zincblende cadmium telluride (space group F-43m, No. 216), point defect Ti_Cd
functional: r2SCAN+rVV10
Q_Bader(Ti), q = +2: 1.54 e
Q_Bader(Ti), q = +1: 1.46 e
Q_Bader(Ti), q = 0: 1.26 e

amorphous InGaZnO4 (cooled at 3 K/ps), H atom (of a hydroxyl; nearest O at 1.032 and 1.50 Å; its O has Zn at 1.90 Å (which has 4 O), Zn at 1.95 Å (4 O), Zn at 2.03 Å (5 O)) at interstitial H (charge +1; as a hydroxyl; nearest metals Zn at 2.3 Å, Zn at 2.4 Å, Zn at 2.5 Å, Ga at 2.6 Å and In at 2.9 Å)
functional: LAK on r2SCAN geometries
remark: such values missed their lab check, which had only other elements; a learned potential made the glass; includes a lasting rearrangement of the glass
quadrupolar coupling C_Q(²H): 0.123 MHz
EFG asymmetry parameter η: 0.07

amorphous In-Ga-Zn-O (In:Ga:Zn = 2:1:3), Zn atom (bonded to 4 O at 1.92 to 2.06 Å), defect-free, quenched sample 3
functional: HSE06 on r2SCAN geometries
remark: such values missed their lab check; a learned potential made the glass
⁶⁷Zn quadrupolar coupling constant C_Q: 12.9 MHz

PbZrO3 (space group Pbam), interstitial Mn
functional: r²SCAN
remark: a lower state may be missing
μ_Mn in the PAW sphere at defect charge state q = 0: 3.26 μB
μ_Mn in the PAW sphere at defect charge state q = -1: 3.72 μB
μ_Mn in the PAW sphere at defect charge state q = -4: 3.37 μB
μ_Mn in the PAW sphere at defect charge state q = -5: 2.31 μB

a single F adatom on bare rutile TiO2(110)
functional: transition-state theory on rev-vdW-DF2 with r2SCAN+rVV10's prefactor
remark: the same calculation in r2SCAN+rVV10 missed its lab check on barriers; it may desorb before it hops; depends on the slab's thickness
adatom hop rate per path along the easy diffusion direction at 25 °C: 3.2e-09 s⁻¹
adatom hop rate per path along the easy diffusion direction at 100 °C: 5.6e-05 s⁻¹
adatom hop rate per path along the easy diffusion direction at 250 °C: 4.0 s⁻¹
adatom hop rate per path along the easy diffusion direction at 400 °C: 1900 s⁻¹

epitaxial two-monolayer Ni film constrained to the in-plane lattice of its Ru(0001) substrate
functional: RPBE
remark: the added element's arrangement is assumed
electron work function: 4.61 eV

GaAlSb2 (space group P-4m2, No. 115), point defect Te_Sb, an ordered alloy
functional: r2SCAN+rVV10 with HSE06 band edges + a hydrogenic model with r2SCAN's band mass
remark: spin-orbit coupling matters here, and is left out; this method missed its lab check
(+1/0) level relative to the valence band maximum: 1.08 eV
(+1/0) level's depth below the conduction band minimum: 0.01 eV

Mo (space group Im-3m), C-S pair (interstitial C and S on Mo's site), 108-site supercell, 2.79 Å apart, sharing no host neighbours, C beside 5 Mo
functional: PBEsol on rescaled r2SCAN geometries
remark: not checked against measurements; the interaction reaches far, so further shells and periodic images may matter; may not be converged with the k-mesh
binding energy E_b (positive values indicate an attractive interaction): -0.066 eV